InAlO3 (R-3c) by LAK → mean electron effective mass 0.30 m_e
Na2Zn2SiSe (P4mm) by PW91 → mean electron effective mass 0.15 m_e
InGaSe2 (P-3m1) by DFT-LDA (remark: doubtful: the gap is so narrow that the bands may be inverted) → mean electron effective mass 0.05 m_e
SnHf2SiO8 (Pmm2) by GGA-PBE → mean electron effective mass 0.95 m_e
La8O4Se3S5 (P1) by PBEsol+D3(BJ) (remark: doubtful) → mean electron effective mass 1.35 m_e
GaIn2Sc3N6 (C2/m) by GGA-PBEsol (remark: doubtful) → mean electron effective mass 0.63 m_e
In3AsP2 (Cc) by r²SCAN → mean electron effective mass 0.05 m_e
NaBiZr2O6 (C2/m) by GGA-PBE → mean electron effective mass 1.55 m_e
Li2SiGeO5 (Cc) by DFT-LDA → mean electron effective mass 0.57 m_e
orthorhombic molybdic anhydride by r2SCAN+rVV10 → mean electron effective mass 1.01 m_e
PbCd3Cs4Br12 (Im-3m) by r²SCAN → mean electron effective mass 0.54 m_e
GaInSeTe (Cm), 2D slab, 1 layer thick by optB88-vdW → mean electron effective mass 0.19 m_e
InAlGa2As3Sb (Cm) by r²SCAN → mean electron effective mass 0.05 m_e
CdAgAsS3 (Cc) by optB88-vdW → mean electron effective mass 0.39 m_e
BiSbSeTe2 (R3m), sheet, 3 layers by PBE+D3(BJ) (remark: doubtful: the gap is so narrow that the bands may be inverted) → mean electron effective mass 0.14 m_e
SnHfLaNaO6 (I-4) by DFT-LDA → mean electron effective mass 0.64 m_e